Simulation summary

Task: estimate the rev-vdW-DF2 result for CH3CHCH2 on N-terminated ε-TaN(10-11).
Answer: shortest interfacial C–Ta bond, adsorbate C to surface Ta 2.24 angstrom, shortest interfacial H–Ta bond, adsorbate H to surface Ta 2.24 angstrom, d_max(C-H) within the adsorbate 1.13 angstrom and r_max(C–C), adsorbate-internal bonds 1.52 angstrom